DFT results

According to r²SCAN, ferroelectric orthorhombic (Pca2_1) ZrO₂ with 3.12% uncompensated oxygen vacancies (per O site) ((001) film strained +2% biaxially, Zr₃₂O₆₂ model cell, polarization reversed uniformly by way of the tetragonal structure) (remark: not checked against measurements; an electronic state is unsure; the tetragonal structure is distorted) has an energy of the switched state referenced to the as-built state, dopants staying on the same sites of 0.1 meV per formula unit and a half of the polarisation reversal 2P_s along the c-axis of 45.6 μC/cm². At the PBEsol level, polar orthorhombic (Pca21) HfO2 with La on 3.12% of the cation sites, Y on 3.12% of the cation sites and compensating vacancies on 1.56% of the O sites (stress-free, one quasi-random Hf30LaYO63 cell, uniform polarization reversal with the polar and spacer layers swapping roles) (remark: not checked against measurements) shows an energy of the switched state referenced to the as-built state, dopants staying on the same sites of 17.8 meV per formula unit and a half of the polarisation reversal 2P_s along the c-axis of 48.6 μC/cm². According to r²SCAN, polar o-ZrO₂ with 3.12% of the cations replaced by Be and 1.56% of the O sites left vacant as compensation ((111) thin film, in-plane biaxial strain +2%, one Zr₃₁BeO₆₃ quasirandom supercell, homogeneous ferroelectric switching along the polar/spacer layer-exchange path) (remark: not checked against measurements) has an energy of the switched state referenced to the as-built state, dopants staying on the same sites of 1.2 meV per formula unit and a half of the polarisation reversal 2P_s along the c-axis of 37.0 μC/cm². According to r²SCAN, Ce-doped polar orthorhombic ZrO₂ (Pca2₁) with Ce on 6.25% of cation sites ((001) thin film, in-plane biaxial strain +2%, one Zr₃₀Ce₂O₆₄ quasirandom supercell, homogeneous ferroelectric switching along the polar/spacer layer-exchange path) (remark: not checked against measurements) has an energy of the switched state referenced to the as-built state, dopants staying on the same sites of 0.0 meV per formula unit and a half of the polarisation reversal 2P_s along the c-axis of 39.9 μC/cm². At the r2SCAN+rVV10 level, Hf₀.₅Zr₀.₅O₂:(Al,P) in the polar Pca2₁ phase, on 3.12% and 3.12% of cation sites respectively (unstressed, a single quasi-random Hf₁₅Zr₁₅AlPO₆₄ supercell, uniform P reversal in which polar and spacer layers trade places) (remark: not checked against measurements) shows an energy of the switched state referenced to the as-built state, dopants staying on the same sites of -14.0 meV per formula unit and a half of the polarisation reversal 2P_s along the c-axis of 44.0 μC/cm².